Calculated properties

When an O atom (bonded to 2 In and 2 Zn; 2.90 Å from the defect) at an O vacancy holding one H (charge +1; as H on metal; the missing O was bonded to 2 In, 1 Ga and 1 Zn; nearest metals Ga at 2.0 Å, In at 2.3 Å, Zn at 2.3 Å, In at 2.4 Å and Zn at 3.3 Å) in am-InGaZnO4 is calculated with r²SCAN (remark: not checked against measurements; a learned potential made the glass; without the cell's charged background, about 0.2 eV higher per unit of positive charge; with the core hole its sign may differ), the initial-state chemical shift of the O 1s binding energy from its mean in the defect-free film is 0.67 eV and the initial-state O 1s core-level binding energy shift relative to the same atom in the defect-free structure is 0.47 eV.